{"compound": "ordered Mg0.25Zn0.25Hg0.5Se0.25Te0.75", "space_group": "#25", "method": "MACE-MPA-0 (machine-learned potential)", "E_form [eV atom⁻¹]": -0.48}
{"compound": "Ag2Ga2Se3Po", "space_group": "#5", "system": "neutral missing Se atom (site 1 of 2), 32 atoms/cell", "method": "HSE", "average outward displacement of the defect's nearest neighbors [angstrom]": -0.694, "maximum change in position of a host atom [angstrom]": 1.072}
{"compound": "Hf6ZrC3N4", "space_group": "#12", "system": "neutral missing C atom (site 1 of 2), vs. pure elements, 42 atoms/cell", "method": "optB88-vdW", "remark": "doubtful: it includes the strain energy of another functional's geometry", "ΔEf [eV]": 2.25}
{"compound": "Au-Ag compound Au4Ag5", "space_group": "#139", "system": "(110) slab, thickness t = 12.2 Å", "method": "LDA", "remark": "doubtful: it includes the strain energy of another functional's geometry", "specific surface energy [J/m^2]": 1.32}